We ran PBEsol on ZrTiPd (space group P4/mmm) and found that its in-plane ρ_0 × λ (⊥ c) is 11.96 10⁻¹⁶ Ω m², its ρ × λ parallel to the c axis is 18.27 10⁻¹⁶ Ω m², its polycrystalline Poisson's ratio ν (Hill average) is 0.347, its polycrystalline P-wave velocity is 5.182 km/s, its S-wave velocity of the polycrystalline material is 2.510 km/s and its Debye temperature from elastic constants is 323.4 K.
When CuNi2AuN (space group P4/mmm) is calculated with SG4, the in-plane ρ_0 × λ (⊥ c) is 10.37 10⁻¹⁶ Ω m², the ρ × λ parallel to the c axis is 26.55 10⁻¹⁶ Ω m², the polycrystalline Poisson's ratio ν (Hill average) is 0.342, the polycrystalline P-wave velocity is 5.244 km/s, the S-wave velocity of the polycrystalline material is 2.567 km/s and the Debye temperature from elastic constants is 385.8 K.
When MoNiAl2 (space group P4mm) is calculated with PBEsol, the in-plane ρ_0 × λ (⊥ c) is 10.08 10⁻¹⁶ Ω m² and the ρ × λ parallel to the c axis is 18.39 10⁻¹⁶ Ω m².
We ran r2SCAN on gold (Au) ((111) biaxial strain, ε = -1.5%) and found that its in-plane ρ_0 × λ (⊥ c) is 8.391 10⁻¹⁶ Ω m² and its ρ × λ parallel to the c axis is 8.636 10⁻¹⁶ Ω m².
We ran PBEsol on NbGe (space group P63/mmc) and found that its in-plane ρ_0 × λ (⊥ c) is 8.895 10⁻¹⁶ Ω m² and its ρ × λ parallel to the c axis is 6.008 10⁻¹⁶ Ω m².
When ZrHfMo (space group I4mm) (cell parameters taken from ZrNbMo) is calculated with PBEsol, the in-plane ρ_0 × λ (⊥ c) is 5.612 10⁻¹⁶ Ω m² and the ρ × λ parallel to the c axis is 9.632 10⁻¹⁶ Ω m².
When LaYS2 (space group R-3m) is calculated with r2SCAN, the in-plane ρ_0 × λ (⊥ c) is 12.83 10⁻¹⁶ Ω m² and the ρ × λ parallel to the c axis is 11.87 10⁻¹⁶ Ω m².
When scandium monoselenide (ScSe) (space group P-6m2) is calculated with rSCAN, the in-plane ρ_0 × λ (⊥ c) is 9.553 10⁻¹⁶ Ω m² and the ρ × λ parallel to the c axis is 13.40 10⁻¹⁶ Ω m².